Computed values

* NiCr(PO4)2 (P21/m): r2SCAN+U splitting between the top valence band and the next same-spin band 0.07 eV
* NpCl2F (Cm): r2SCAN+rVV10 splitting between the top valence band and the next same-spin band 0.00 eV, energy distance to the opposite-spin VBM 2.48 eV
* CrGeS3 (R-3): r2SCAN+rVV10 splitting between the top valence band and the next same-spin band 0.16 eV
* Y3MnO6 (Cmc2_1): r2SCAN+U splitting between the top valence band and the next same-spin band 0.33 eV
* MgTcF6 (P-31c): r2SCAN splitting between the top valence band and the next same-spin band 0.00 eV
* Cu2MnSiTe4 (I-42m): r2SCAN+rVV10 splitting between the top valence band and the next same-spin band 0.01 eV
* YCrGeO5 (Pbam): r2SCAN+U splitting between the top valence band and the next same-spin band 0.00 eV
* Ag3InF8 (P1): r2SCAN splitting between the top valence band and the next same-spin band 0.09 eV
* Mn3In2Br8 (C2/m): r2SCAN+U+rVV10 splitting between the top valence band and the next same-spin band 0.01 eV
* dicesium lithium hexacyanochromate(III) (Cs2LiCr(CN)6) (P2_1/c): r2SCAN splitting between the top valence band and the next same-spin band 0.00 eV
* C40H28MnN2O6 (P-1): r2SCAN+rVV10 splitting between the top valence band and the next same-spin band 0.17 eV, energy distance to the opposite-spin VBM 0.93 eV
* MgIn6WO12 (P-1): r2SCAN+U splitting between the top valence band and the next same-spin band 0.06 eV
* Ba6Fe8S15 (I4/m): r2SCAN splitting between the top valence band and the next same-spin band 0.00 eV
* CsMnI3 (P63/mmc): r2SCAN+U+rVV10 splitting between the top valence band and the next same-spin band 0.00 eV
* ZnNiP2O7 (P2_1/c): r2SCAN+U splitting between the top valence band and the next same-spin band 0.00 eV
* Rb3Ag2F9 (P-3m1): r2SCAN splitting between the top valence band and the next same-spin band 0.00 eV
* CoBPO4(OH)2 (P3_121): r2SCAN+U splitting between the top valence band and the next same-spin band 0.00 eV, energy distance to the opposite-spin VBM 0.19 eV
* LiOsWO6 (P4_2nm): r2SCAN splitting between the top valence band and the next same-spin band 0.00 eV
* Mg3VO4 (Cmmm): r2SCAN+U splitting between the top valence band and the next same-spin band 0.01 eV
* Mg2MnTe3 (Cc): r2SCAN+rVV10 splitting between the top valence band and the next same-spin band 0.00 eV
* manganese selenite (MnSeO3) (P2_1/c): r2SCAN+U splitting between the top valence band and the next same-spin band 0.00 eV
* Ca2CoNbO6 (P2_1/m): r2SCAN+U splitting between the top valence band and the next same-spin band 0.00 eV
* CuMg2IrO6 (P1): r2SCAN splitting between the top valence band and the next same-spin band 0.16 eV
* Ba2MgMo4O10(SeO3)4 (P1): r2SCAN+U splitting between the top valence band and the next same-spin band 0.20 eV, energy distance to the opposite-spin VBM 1.77 eV
* Rb3Ce2BiTe6 (C2/m): r2SCAN+rVV10 splitting between the top valence band and the next same-spin band 0.00 eV, energy distance to the opposite-spin VBM 0.96 eV
* Ba3MnS5 (I4/mcm): r2SCAN+rVV10 splitting between the top valence band and the next same-spin band 0.26 eV
* PaTiI6 (P-31m): r2SCAN+U+rVV10 splitting between the top valence band and the next same-spin band 0.47 eV
* Sr2CeInS5 (Cmc21): r2SCAN+rVV10 splitting between the top valence band and the next same-spin band 0.00 eV, energy distance to the opposite-spin VBM 1.90 eV
* KMnGeF5 (C2/c): r2SCAN+U splitting between the top valence band and the next same-spin band 0.08 eV
* FrCuGaF6 (Imma): r2SCAN splitting between the top valence band and the next same-spin band 0.66 eV
* Li7NpSe6 (R3): r2SCAN splitting between the top valence band and the next same-spin band 0.01 eV
* Li2Mn5O10 (P-1): r2SCAN+U splitting between the top valence band and the next same-spin band 0.68 eV